Q: What does r2SCAN give for Pt4Sc5Sn (P4/mmm, #123) (under uniaxial strain of +1.6% in the [100] direction) (remark: doubtful: the k-mesh, or the interpolation on it, may be too coarse)?
A: The c is 17.69 Å, the shortest Sc–neighbor distance in the first coordination shell is 2.839 Å and the average lateral strain is -0.824 %.